We ran DFT (r2SCAN) on Sc4IrCu3 (space group R-3m) and found that its absorption cross section per unit volume of a small sphere in water from 400 to 700 nm is 23 μm²/μm³ and its absorption cross section per unit volume of a small sphere in water from 700 to 1350 nm is 9.1 μm²/μm³.